Simulation summary

formula, space group, system, method, remark, result
NiAl, "Pm-3m, cubic", "Sc impurity, chemical potentials bounded by the elemental phases or spontaneous vacancy formation, competing compounds not considered", DFT (r2SCAN), this method missed its lab check; this route is in doubt, "equilibrium activation energy of diffusion by Ni vacancies, from its most stable site (Ni-rich) 6.65 eV; equilibrium activation energy of diffusion by Al vacancies, from its most stable site (Ni-rich) 2.84 eV; equilibrium activation energy of diffusion by Ni vacancies, from its most stable site (Al-rich) 3.48 eV; equilibrium activation energy of diffusion by Al vacancies, from its most stable site (Al-rich) 3.89 eV"
gas-phase reaction MoH2Cp2 + Si(CH3)(OSiH3)3 → MoH2(CH3)Cp + Si(OSiH3)3(cyclo[CHCHCHCHCH]), -, second reactant: a molecular model of a methyl; surface modeled: a low-k organosilicate, PBE0-D3(BJ)//ωB97X-D3(BJ), not checked against measurements, reaction enthalpy at 298 K 305.0 kJ/mol
a-In-Ga-O (cation ratio In:Ga = 1:2), -, "O atom (of a hydroxyl; neighbours Ga at 1.94 Å (which has 4 O), Ga at 2.04 Å (6 O), In at 2.46 Å (3 O); H at 0.982 Å; 0.98 Å from the defect) at interstitial H (charge -1; as a hydroxyl; nearest metals Ga at 2.5 Å, Ga at 2.6 Å, In at 2.9 Å, In at 3.1 Å and Ga at 3.3 Å)", DFT (r2SCAN), "such values missed their lab check; a learned potential made the glass; it may ionize in a larger cell; metals trap two of the electrons, and in HSE06 such forms are almost never as stable as charge +1; the sign means little, as η is near 1", quadrupole coupling C_Q of ¹⁷O -5.17 MHz; field-gradient asymmetry η 0.91
pristine anatase TiO2(101), -, "C atom (bonded to 2 H, C and S) of intact adsorbed EtSH, coverage 0.86 × 10¹⁴ cm⁻²", PBEsol ΔSCF on r2SCAN+rVV10 geometries, "its lab check passed, but had no case like this", "core-level C 1s binding energy (from the vacuum level of the adsorbate-free surface, calibrated to one measured line) 291.00 eV"
Zr, "P6_3/mmc, hexagonal", "C–vacancy complex, vacancies in thermal equilibrium, CH4 and H2 partial pressures of 1 bar each, neglecting compound formation", PBEsol on rescaled r2SCAN geometries, "not checked against measurements; a site further from the vacancy may bind it more; beyond the dilute limit, so only a formal value", log10 of the solubility in C atoms per host atom (800 °C) -0.5
free-standing (010) slab of polar orthorhombic (Pca21) ZrO2 with 6 cation layers, -, "c is the polar axis, 3 O exchanged for 2 N, 1× per 27 Å² on each surface", r2SCAN+rVV10, not checked against measurements; the bare film is only metastable, "energy change from the bare film (per 3 O replaced by 2 N, taking up NH3 and giving off H2O, negative if favorable) 5.029 eV; change in ionisation energy from the bare film (from the bulk band edge, mean of both faces) -1.63 eV"
O vacancy in amorphous In–Al–Zn–O with a cation ratio In:Al:Zn of 3:1:2, -, avg. over sites, HISS + transition-state theory with r2SCAN prefactors, "a learned potential made the glass; not checked against measurements; leaves out hops that are too fast for the theory, which lowers the mean", "log10 of the lowest-barrier hop's rate per second (charge +2, the vacancy moves, at 400 °C) 7.7"
HfSiO4, "I4_1/amd, tetragonal", "titanium replacing hafnium, q = -1, S = 1/2, near-D2d symmetry", PBEsol on HSE06 geometries, -, net spin on all the Hf atoms 0.01 electrons; net spin on all the O atoms 0.08 electrons; net spin on all the Si atoms 0.01 electrons; net spin on all the Ti atoms 0.89 electrons
CdTe, F-43m, "in compression along [111], other stresses relaxed", DFT (r2SCAN), past the first instability in r2SCAN, true compressive stress (at 26% compressive strain) 9.73 GPa; true compressive stress (at 28% compressive strain) 10.1 GPa; true compressive stress (at 30% compressive strain) 10.1 GPa
wurtzite ZnO, P63mc, "Cu on Zn's site next to Si on Zn's site, charge +2, spin 1/2, about C1 symmetry, nucleus: O with 1 Cu at 1.89 Å and 3 Zn at 1.95 to 2.03 Å, 1.89 Å from the atom with the most spin", hybrid DFT (HSE06), -, net p spin on the atom (in its PAW sphere) 0.050 electrons
wurtzite Zn0.67Mg0.33O:La with 4.17% cation-site substitution and 2.08% of cation sites vacant for charge compensation, -, "relaxed lattice parameters and positions (zero stress), one Zn29Mg16La2O48 SQS, no configurational averaging", DFT-LDA, the same calculation in HSE06 missed its lab check, calculated band gap (counting any defect levels) 1.68 eV
zinc-blende BAs, -, "silicon replacing arsenic next to interstitial hydrogen, charge 0, atom: Si with 1 H at 1.58 Å and 3 B at 1.98 to 2.00 Å, part of the defect", PBEsol ΔSCF on r2SCAN geometries, such values missed their lab check; one k-point can split like atoms by about 0.3 eV; the frozen core may make Si's shifts 10 to 20% too large, core-level Si 2p binding-energy shift (relative to Si on B's site at charge +1) -0.96 eV